Simulation summary

## CdAl4As4S(010) (space group No. 8)
r2SCAN meta-GGA results
surface energy: 0.62 J/m2

## DyAl2Ge2 (space group No. 164)
r2SCAN meta-GGA results
remark: 4f levels left out
calculated band gap: 0.00 eV